PBE0-D3(BJ) gives the gas-phase reaction FeCp(SiH3)(CO)2 → Fe(SiH3)(CO)2 + Cp a closest Fe···C distance to the leaving ligand in the undissociated reactant of 2.078 Å, a d_max(Fe-C) to the leaving ligand in the reactant of 2.087 Å, a Σ(Wiberg-Mayer bond orders) to the leaving ligand of 1.25, a Bader fragment charge of the leaving ligand before dissociation of -0.19 e and a ΔE_elec for dissociation into unrelaxed fragments of 525 kJ mol⁻¹.

PBE0-D3(BJ) predicts that the gas-phase reaction Fe(iPrCp)2 → Fe(iPrCp) + iPrCp has a closest Fe···C distance to the leaving ligand in the undissociated reactant of 2.032 Å, a d_max(Fe-C) to the leaving ligand in the reactant of 2.052 Å, a Σ(Wiberg-Mayer bond orders) to the leaving ligand of 1.64, a Bader fragment charge of the leaving ligand before dissociation of -0.39 e and a ΔE_elec for dissociation into unrelaxed fragments of 496 kJ mol⁻¹.